Calculated properties

[r2SCAN] additional H atom in a-Pd80Si20, in one cell, at the highest saddle of the easiest endless path, with nearby atoms Pd 1.70, Pd 1.70, Pd 1.70 Å away (remark: a learned potential made the glass): imaginary vibrational frequency of H in the fixed host (lowest of three modes) = 472 cm⁻¹, frequency of the second-lowest of the three hydrogen vibrational modes with the host held fixed = 1390 cm⁻¹, frequency of the highest of three localized H vibrations with the host held fixed = 1518 cm⁻¹